Simulation summary

With r²SCAN, we obtain for a dilute Sc_{Ti} center in trigonal Ti3O (P-31c) an enthalpy of dissolution per solute atom at saturation of 0.86 eV and a solute misfit volume of 4.4 Å³ per solute atom.
With r²SCAN, we obtain for a dilute Cu solute in L12 NiPt3 (Pm-3m) (remark: it replaces Ni) an enthalpy of dissolution per solute atom at saturation of -0.06 eV and a solute misfit volume of 0.7 Å³ per solute atom.
With r²SCAN, we obtain for a dilute B solute on Si's site in Pt3Si (Pnma) an enthalpy of dissolution per solute atom at saturation of -0.01 eV and a solute misfit volume of -4.2 Å³ per solute atom.
With r²SCAN, we obtain for a dilute Ni solute in fluorite-type CoSi2 (Fm-3m) (remark: it replaces Co) an enthalpy of dissolution per solute atom at saturation of -0.04 eV and a solute misfit volume of 0.7 Å³ per solute atom.
With r²SCAN, we obtain for a dilute S solute in Zr3Ti2Ga3 (P63/mcm) (remark: it replaces Ga) an enthalpy of dissolution per solute atom at saturation of 0.11 eV and a solute misfit volume of -7.9 Å³ per solute atom.
Calculations on a dilute Al impurity in B2 ScAu with r²SCAN (remark: it replaces Au) yield an enthalpy of dissolution per solute atom at saturation of -0.03 eV and a solute misfit volume of 0.2 Å³ per solute atom.
With r²SCAN, we obtain for a dilute Cu impurity in orthorhombic Mn3B4 (Immm) (remark: it replaces Mn) an enthalpy of dissolution per solute atom at saturation of 1.07 eV and a solute misfit volume of -0.2 Å³ per solute atom.
With r2SCAN+rVV10, we obtain for a dilute Pd solute in 1T-VSe2 (P-3m1) (remark: it replaces V) an enthalpy of dissolution per solute atom at saturation of 0.23 eV and a solute misfit volume of 5.0 Å³ per solute atom.
Calculations on a dilute Al impurity in cubic Li15Pd4 (I-43d) with r²SCAN (remark: it replaces Li) yield an enthalpy of dissolution per solute atom at saturation of 0.26 eV and a solute misfit volume of -0.6 Å³ per solute atom.
Calculations on a dilute Ir solute in Ce2PtIn8 (P4/mmm) with r²SCAN (remark: it replaces Pt) yield an enthalpy of dissolution per solute atom at saturation of -0.07 eV and a solute misfit volume of -2.3 Å³ per solute atom.
Calculations on a dilute Sc impurity in orthorhombic TiSi (Cmcm) with r²SCAN (remark: it replaces Ti) yield an enthalpy of dissolution per solute atom at saturation of 0.29 eV and a solute misfit volume of 5.5 Å³ per solute atom.
Calculations on a dilute Al solute in V3Te4 (C2/m) with r²SCAN (remark: it replaces V) yield an enthalpy of dissolution per solute atom at saturation of 0.34 eV and a solute misfit volume of 4.8 Å³ per solute atom.